Task: estimate the r²SCAN result for MgGaZrN<sub>3</sub> (R3m).
Answer: enthalpy of formation -1.20 eV per atom

Q: What does r²SCAN give for Sc<sub>2</sub>WN<sub>4</sub> (P2<sub>1</sub>/c)?
A: The enthalpy of formation is -1.36 eV per atom.

Task: estimate the r2SCAN+rVV10 result for cuprous oxide (Cu<sub>2</sub>O) (Fd-3m).
Answer: enthalpy of formation -0.21 eV per atom
Experimentally, Cu2O (cubic, Pn-3m) has a formation enthalpy of -0.5759 eV/atom (298 K).

Task: estimate the r²SCAN result for MnAl<sub>3</sub>N<sub>4</sub> (P3m1).
Answer: enthalpy of formation -1.28 eV per atom